First-principles data

amorphous Hf0.68Si0.32Ox was studied in r²SCAN (remark: a learned potential made the glass), where its static dielectric constant equals 13.115.